Simulation summary

Ga2B2As3Sb (P3m1)
functional: HSE06 hybrid DFT
volume: 19.2 Å3/atom